Simulation summary

TcThBa2O6 (Fm-3m)
functional: r2SCAN + spin-orbit coupling
orbital moments (spins along c, Tc): -0.059 μB
orbital moments (spins along c, O): 0.003 μB
orbital moments (spins along a, Tc): -0.058 μB
orbital moments (spins along a, O): 0.003 μB